Task: estimate the PBEsol result for PuPt2Si2 in P4/nmm (+1.5% biaxial strain in the (001) plane) (remark: not the ground state).
Answer: εzz (z normal to the (001) plane) -1.716 %